Simulation summary

Cr2CSn (P63/mmc); PBEsol; magnetic moment: 0.5 μB per atom